DFT results

At the r2SCAN+rVV10 level, a surface O atom (bonded to H and Si, and to Nb of the adsorbate; level with the adsorbate-free surface's top heavy atom) beside the adsorbed product of the step O-H* + O-NbF4* → (O)2NbF3* + HF (earlier: NbF5 monomer binds at O-H and loses F as HF) on amorphous SiO2 bearing 4.1 OH groups per square nanometer (at a coverage of 0.69/nm²) (remark: one small patch, and a learned potential made the glass; the surface is metastable, as it has a lower form; the product may have lower forms) shows a length of the O–H bond of 0.96 angstrom, a length of the O–Si bond of 1.67 angstrom and a distance from surface O to the bonded Nb atom of the adsorbate of 2.36 angstrom.
At the r2SCAN+rVV10 level, a surface O atom (bonded to H and Hf, and to Si of the adsorbate; 0.2 Å above the adsorbate-free surface's top heavy atom) beside intact adsorbed SiCl2 on hydroxylated monoclinic HfO2(-111), with 2.3 terminal OH and 2.3 bridging OH per nm² (coverage 0.76 per nm²) (remark: at best metastable, as a reacted form is lower) shows a length of the O–H bond of 0.98 angstrom, a length of the O–Hf bond of 2.24 angstrom and a distance from surface O to the bonded Si atom of the adsorbate of 1.79 angstrom.
According to r2SCAN+rVV10, a surface O atom (bonded to H and Zr, and to Zn of the adsorbate; 0.3 Å below the adsorbate-free surface's top heavy atom) beside the adsorbed product of the step O-H* + ZnEt2 → O-ZnEt* + C2H6 on hydroxylated m-ZrO2(-111) surface with terminal OH, bridging OH and H2O coverages of 2.3, 2.3 and 2.3 nm⁻² (at a coverage of 0.75/nm²) (remark: the product may have lower forms) has a length of the O–H bond of 0.96 angstrom, a length of the O–Zr bond of 2.15 angstrom and a distance from surface O to the bonded Zn atom of the adsorbate of 1.97 angstrom.
At the r2SCAN+rVV10 level, an O atom (bonded to H and C, and to Al of the surface; donating an H bond to O) of intact adsorbed EtOH on hydroxylated (0001) surface of α-Al2O3 with OH coverages of 5.1 nm⁻² (terminal) and 5.1 nm⁻² (bridging) (at a coverage of 0.73/nm²) (remark: a bond of the surface opens) shows a length of the O–H bond of 0.99 angstrom, a length of the O–C bond of 1.45 angstrom, a length of the O-Al bond to the substrate of 1.99 angstrom, a H-bond distance between its own H and the accepting O atom of 1.91 angstrom and a vertical distance above the highest heavy atom of the adsorbate-free surface of -0.1 angstrom.